Simulation summary

[HSE06 with spin–orbit coupling] YCuSnSeS2 (Cmcm), electron carriers: highest power factor over relaxation time (300 K) = 14 ×10¹⁰ W/(m K² s), highest power factor over relaxation time (600 K) = 30 ×10¹⁰ W/(m K² s), highest power factor over relaxation time (900 K) = 46 ×10¹⁰ W/(m K² s)
[HSE06 with spin–orbit coupling] Sr2ScTaS6 (P21/c), mobile holes (h⁺): Seebeck coefficient at 900 K (doping 1e+18 per cm³) = 670 μV/K, Seebeck coefficient at 900 K (doping 1e+19 per cm³) = 473 μV/K, Seebeck coefficient at 900 K (doping 1e+20 per cm³) = 284 μV/K, Seebeck coefficient at 900 K (doping 1e+21 per cm³) = 137 μV/K